Simulation summary

Crystal  Space group  System  Functional  Remark  Result
PtPI  P3m1  two-dimensional structure, 1 layer  PBE+D3(BJ)  -  mean distance to the nearest neighbour 2.553 Å; height between the outermost atoms 3.101 Å; lattice constant a 3.629 Å
VWN2(100) slab  Imm2  5.6 Å film  BLYP  doubtful: it includes the strain energy of another functional's geometry  surface energy 2.0 J/m2